Calculated properties

| crystal | symmetry | case | method | ground-state q_Bader(In) [e] | change in In Bader charge relative to the perfect crystal [e] |
|---|---|---|---|---|---|
| zinc-blende InP | F-43m | Mg on In's site next to Se on P's site, charge 0, atom: In with 3 P at 2.54 Å and 1 Se at 2.70 Å, 2.7 Å from the defect | r2SCAN meta-GGA | 0.85 | 0.03 |